Calculations on Cd1 Lu1 Sn1 (space group I4/mmm, #139) with DFT (r2SCAN) yield a real part of the relative permittivity at 633 nm of 8.4 and an Im(ε) at 633 nm of 20.